{"compound": "fluorinated monoclinic ZrO2(-111) surface at a F coverage of 18.0 nm⁻²", "system": "ligand transfer F* + TiCl4 → Cl* + TiFCl3, which hands Cl to a top Zr atom (originally bonded to 5 F and 3 O), 1.33 nm^2 surface supercell", "method": "r²SCAN+rVV10", "remark": "not checked against measurements; the starting site has a lower form; the surface is metastable, as it has a lower form", "E_ads before reaction (negative = bound) [eV]": -1.00, "reaction energy to the adsorbed products, referenced to the separated reactants, excluding desorption [eV]": -0.49, "reaction energy ΔE = E(separated products) − E(separated reactants), lowest-energy surface structure found [eV]": 0.19}
{"compound": "a-SiO2 functionalized with OH at 4.1 groups/nm²", "system": "In atom (bonded to 3 C, and to O of the surface) of intact adsorbed InMe3, at a coverage of 0.69/nm²", "method": "HSE06 ΔSCF on r²SCAN+rVV10 geometries", "remark": "not checked against measurements; one small patch, and a learned potential made the glass; the surface is metastable, as it has a lower form", "In 3d5/2 binding energy shift relative to In bonded to 3 C in gas-phase trimethylindium [eV]": -0.81}
{"compound": "beta-gallium(III) oxide", "system": "complex of a substitutional N impurity at the O site and a substitutional N impurity at the O site, charge +1, spin 1/2, on the O site with 3 Ga at a mean 1.87 Å and the O site with 3 Ga at a mean 1.87 Å, about C2h symmetry, nucleus: Ga with 6 O at 1.91 to 2.12 Å, 4.35 Å from the atom with the most spin, mean of 4 alike", "method": "DD-PBE0 on HSE06 geometries", "remark": "this charge is never the stable one", "⁶⁹Ga nuclear quadrupole coupling eQV_zz/h [MHz]": 14.6, "N↑ − N↓ in the atom's Voronoi cell [electrons]": 0.000}
{"compound": "amorphous Si3N4 with 4.3 NH2 and 4.3 NH per nm²", "system": "reaction N-H* + Hf(MeCp)2Me2 → N-Hf(MeCp)2Me* + CH4 (Hf(MeCp)2Me2 = dimethylbis(methylcyclopentadienyl)hafnium) at a full inhibitor layer of acetic acid (bound by AcOH + NH2* → C2H3O2* + NH3; 4.3 per nm²), less one molecule per cell,, 1.16 nm² cell, gas at 10 Pa", "method": "transition-state theory on rev-vdW-DF2//r²SCAN+rVV10", "remark": "not checked against measurements; crowded by its periodic images; its edge-sharing tetrahedra may be unusually reactive; one patch of a glass that a learned potential made; the slab has a lower form; with estimated vibrations", "log10(k/s⁻¹) from the adsorbed state at 250 °C": -5.6}
{"compound": "zinc-blende BP", "space_group": "F-43m", "system": "interstitial C, in the growth that favours it most, with chemical potentials relative to the elements of 0 eV for C", "method": "r²SCAN with HSE06 band edges", "remark": "a lower state may be missing; not checked against measurements", "formation energy E_f of the defect with charge +2 for a Fermi level at the top of the valence band [eV]": 5.18, "formation energy E_f of the defect with charge +1 for a Fermi level at the top of the valence band [eV]": 4.67, "formation energy E_f of the defect with charge 0 for a Fermi level at the top of the valence band [eV]": 5.72, "formation energy E_f of the defect with charge -1 for a Fermi level at the top of the valence band [eV]": 7.40, "formation energy E_f of the defect with charge -2 for a Fermi level at the top of the valence band [eV]": 10.02, "formation energy with the Fermi level at midgap [eV]": 5.65}
{"compound": "(Mg, Si)-codoped w-AlN with Mg on 8.33% and Si on 8.33% of cation sites", "system": "(0001) thin film under -1% biaxial strain, one quasirandom Al40Mg4Si4N48 supercell, monodomain state", "method": "r²SCAN+rVV10", "remark": "not checked against measurements", "piezoelectric stress constant e33 [C m⁻²]": 1.31, "piezoelectric stress constant e31 [C m⁻²]": -0.65, "piezoelectric stress constant e15 [C m⁻²]": -0.39, "e31,f [C m⁻²]": -1.01}
{"compound": "WBr + Br⁺ dissociation channel of isolated WBr2⁺", "method": "ωB97M-V//ωB97X-D3(BJ)", "remark": "not checked against measurements", "0 K dissociation energy [eV]": 7.62}
{"compound": "wurtzite-structure AlN with 33.3% of its cation sites occupied by In", "system": "(0001) film, biaxial strain ε = -2%, one quasi-random cation arrangement in an Al32In16N48 cell", "method": "DFT-PBEsol", "remark": "not checked against measurements", "static dielectric constant perpendicular to c at fixed strain": 9.34, "εzz (static, z ∥ c) at constant strain": 10.72}